{"compound": "La4ZrN4", "space_group": "R-3m", "method": "r2SCAN, from the optical spectrum", "plasma energy of the free electrons [eV]": 3.57}
{"compound": "Y6Ga2Al", "space_group": "Immm", "method": "r2SCAN, for the best-conducting or the mean polarisation", "remark": "above a zero of ε1 at 0.20 eV that is too damped to count", "energy of the lowest plasmon for the best-conducting or the mean polarisation [eV]": 12.93}
{"compound": "chalcopyrite LiInTe2", "space_group": "I-42d", "system": "temperature: 300, mass of: Li, mass: 107.9", "method": "Boltzmann equation in r2SCAN+rVV10, with Li's mass set to 107.9", "mean lattice thermal conductivity at 300 K by the Boltzmann equation in r2SCAN, with one element's mass changed [W/(m K)]": 2.54, "lattice thermal conductivity in its best direction at 300 K by the Boltzmann equation in r2SCAN, with one element's mass changed [W/(m K)]": 2.98, "lattice thermal conductivity in its worst direction at 300 K by the Boltzmann equation in r2SCAN, with one element's mass changed [W/(m K)]": 2.32, "ratio of the best direction's lattice thermal conductivity to the worst's at 300 K by the Boltzmann equation in r2SCAN, with one element's mass changed": 1.29, "mean lattice thermal conductivity with one isotope of each element at 300 K by the Boltzmann equation in r2SCAN, with one element's mass changed [W/(m K)]": 2.59, "mean width of the phonons, as a share of their frequency, at 300 K by the Boltzmann equation in r2SCAN, with one element's mass changed [%]": 1.60}
{"compound": "In2Sn (101) surface", "space_group": "C2/m", "method": "r2SCAN+rVV10", "surface energy [J/m2]": 0.49}
{"compound": "SrLu2S4", "space_group": "Pnma", "method": "G0W0 with spin-orbit coupling", "calculated band gap [eV]": 3.25}
{"compound": "laihunite (Fe3Si2O8)", "method": "Meep, on r2SCAN+U with the gap of HSE06", "wire-grid extinction ratio at 365 nm [dB]": 2.6, "wire-grid transmittance at 365 nm [%]": 87}
{"compound": "Hf8C3N4", "space_group": "C2/m", "method": "r²SCAN", "shear modulus [GPa]": 174, "Young's modulus [GPa]": 422}
{"compound": "KAlTe2", "space_group": "I4/mcm", "method": "r²SCAN", "shear modulus [GPa]": 13.9, "Young's modulus [GPa]": 34.2}
{"compound": "ThMn2Si2", "space_group": "I4/mmm", "method": "r²SCAN", "energy of formation [eV/atom]": -0.64}
{"compound": "NiWO4", "space_group": "P2/c", "method": "Boltzmann equation in r2SCAN+U", "remark": "without scattering by spins", "ratio of the lattice thermal conductivity in r2SCAN+U at 300 K in the best direction to that in the worst": 1.79, "lattice thermal conductivity in r2SCAN+U at 300 K in the worst direction [W/(m K)]": 6.89, "mean lattice thermal conductivity at 300 K by the Boltzmann equation in r2SCAN+U [W/(m K)]": 9.22}
{"compound": "AgMg2GaSe4", "space_group": "Pmn21", "system": "temperature: 600, bands: hse06, carriers: electrons, doping: 19", "method": "perturbation theory (r2SCAN)", "electronic permittivity, as AMSET was given it": 5.4}
{"compound": "HgBeS2", "space_group": "Pna21", "system": "wavelength: 355, thickness: 2000, diameter: 50, bias: 3, gap: HSE06, bands: semilocal", "method": "HSE06, with r2SCAN's spin-orbit correction", "calculated band gap in the photodiode [eV]": 2.61}
{"compound": "Th3CoPd2", "space_group": "P21/m", "method": "r²SCAN", "density [g/cm³]": 11.43, "energy above competing phases [meV/atom]": 10, "cohesive energy [eV/atom]": 5.66, "states at Fermi level [per eV per atom]": 0.69}
{"compound": "SrW2O6", "space_group": "C2/m", "method": "HSE06", "electronic permittivity": 4.35, "lowest optical vibration at Γ [cm⁻¹]": 110, "highest vibration at Γ, with the longitudinal shift [cm⁻¹]": 825}
{"compound": "Dy2(CN2)NCl", "space_group": "Cmmm", "method": "r2SCAN+rVV10", "density [g/cm³]": 6.40, "energy above competing phases [meV/atom]": -19}
{"compound": "Li4Mo3O8", "space_group": "C2", "method": "derived from Berry phases for the Born charges (r2SCAN+U)", "largest principal Born charge of Mo [e]": 6.19}